Computed values

m-HfO$_{2}$, W–vacancy complex (W$_{\mathrm{Hf}}$–V$_{\mathrm{Hf}}$) by hybrid DFT (HSE06) (remark: W_Hf–v_Hf(+2) can rearrange into a lower defect; the host may rearrange around W_Hf–v_Hf(+2); a lower state of W_Hf–v_Hf(+2) may be missing; W_Hf–v_Hf can rearrange into a lower defect; the host may rearrange around v_Hf(0)) => pairing energy (W$_{\mathrm{Hf}}$[+2] + V$_{\mathrm{Hf}}$[0] ⇌ (W$_{\mathrm{Hf}}$-V$_{\mathrm{Hf}}$)[+2], energy cost of separating the pair) -0.16 eV
AgMg$_{2}$GaS$_{4}$ (I$\bar{4}$2m), Li atom occupying a Mg lattice site by r²SCAN with HSE06 band edges (remark: further charges may be stable) => emission FWHM at 300 K for electron capture in charge state 0 0.32 eV